First-principles data

We ran r2SCAN on PdRu2O4 [P2/m] and found that its average volume per atom is 13 Å^3/atom.

We ran r2SCAN on Ca4ScAsS4 [I4/mmm] and found that its magnetic moment per atom is 0.0 μB/atom.

When magnesium metaborate [C2/c, no. 15] is calculated with the RPA on formation and cohesion (on r²SCAN's orbitals), the RPA-calculated E_form is -2.67 eV per atom and the cohesive energy in the random-phase approximation is 5.87 eV per atom.

When calcium yttrium oxide (Ca₂Y₂O₅) [Pbam, no. 55] is calculated with PET-MAD, harmonic, on a structure that the potential relaxed and DFT didn't, the lowest zone-center optical phonon frequency (MLIP, imaginary shown as negative) is 36 cm-1, the highest Γ-point phonon frequency without LO-TO splitting (machine-learning potential) is 615 cm-1, the minimum phonon frequency over cell-doubling q-points with a machine-learned interatomic potential (negative values denote imaginary frequencies) is 22 cm-1, the largest imaginary phonon frequency from a machine-learning potential (given as negative, 0 if none) is 0 cm-1, the maximum phonon frequency (machine-learning potential) is 632 cm-1 and the mean phonon frequency ⟨ω⟩ (MLIP) is 297 cm-1.

When cubic tetranickel nitride (double counting: fixed, kelvin: 600) is calculated with PBEsol+DMFT at 600 K with a fixed double counting, paramagnetic, the calculated paramagnetic-phase band gap from dynamical mean-field theory is 0.0 eV, the DMFT mass enhancement is 2.20, the γ per formula unit (DMFT) is 48.1 mJ/(mol K²), the largest screened local moment along one axis from paramagnetic DMFT is 0.60 Bohr magnetons and the largest equal-time local moment ⟨m_z²⟩^(1/2) from dynamical mean-field theory (DMFT) is 1.07 Bohr magnetons.

When Fe₂Co₃Sn intermetallic [P4/nmm, no. 129] is calculated with PBEsol+DMFT at 600 K with a fixed double counting, the magnetic-ion character at the poorer band edge in DMFT, set to 0 if gapless or if a wide band determines the gap is 0.00 % and the mean persistent Fe moment (DMFT) is 2.58 Bohr magnetons.

When barium yttrium oxide [Fd3̄m, no. 227] is calculated with r2SCAN, the average volume per atom is 18 Å^3/atom.

When FePO4 [C2221] is calculated with r²SCAN+U, the ΔHf is -2.2 eV per atom. Experimentally, FePO4 (phase not stated) has a formation enthalpy of -299.6 kcal/mol, or -2.165 eV/atom (298 K).

We ran r²SCAN+U on strontium nickel oxide (Sr₂NiO₄) [R32, no. 155] and found that its ΔHf is -2.1 eV per atom.

When the (102) ordered CoGe₀.₅Si₀.₅ surface [P2₁, no. 4] (without spin polarization) is calculated with r2SCAN, the WF is 4.7 eV.

We ran r2SCAN on TiAl3-type Pd₃Tl and found that its ρ is 13.16 g/cm3, its decomposition energy ΔEd (compound minus competing phases) is 6 meV atom⁻¹, its cohesive energy is 3.84 eV per atom and its DOS at EF is 0.33 per eV per atom.

We ran r2SCAN on MgNiCr4S8 [I-4m2] and found that its maximum magnetic moment on an individual atom is 2.73 Bohr magnetons, its net magnetization is 0.46 T and its lowest energy among non-FM spin configurations, referenced to FM is -65 meV per magnetic atom.